Crystal	Space group	Case	Theory	Remark	Isotropic hyperfine interaction with the ²⁹Si nucleus [MHz]	Anisotropic ²⁹Si hyperfine constant b (A∥ = a + 2b) [MHz]
diamond cubic Si	Fd-3m	rhenium interstitial, charge -1, spin 1, about Td symmetry, nucleus: Si with 4 Si at 2.35 to 2.36 Å, 5.94 Å from the atom with the most spin, mean of 12 alike	DD-PBE0 on HSE06 geometries	sensitive to the k-mesh; the isotropic part lacks core polarization	-7.71	-0.38
beta-Si3N4	-	pair made of a carbon atom occupying a silicon lattice site and a nitrogen vacancy, charge -2, spin 1/2, on the N site with 3 Si at a mean 1.74 Å, about C1 symmetry, nucleus: Si with 4 N at 1.72 to 1.77 Å, 3.05 Å from the atom with the most spin	DD-PBE0 on HSE06 geometries	the isotropic part lacks core polarization	-24.2	-2.62
4H-SiC	P63mc	B on C's site next to B on C's site, 4H polytype, charge +1, spin 1/2, on the quasi-cubic site of C and the quasi-cubic site of C, about C1 symmetry, nucleus: Si with 2 C at 1.83 to 1.84 Å and 2 B at 1.97 to 1.98 Å, 1.98 Å from the atom with the most spin	PBEsol on HSE06 geometries	probably depends on the cell's size; the isotropic part lacks core polarization	3.86	1.02
low quartz (SiO2)	-	pair made of a carbon atom occupying an oxygen lattice site and a magnesium atom occupying a silicon lattice site, charge -1, spin 1/2, about C1 symmetry, nucleus: Si with 3 O at 1.63 to 1.65 Å and 1 C at 1.79 Å, 1.79 Å from the atom with the most spin	hybrid DFT (HSE06)	the isotropic part lacks core polarization	47.9	-5.68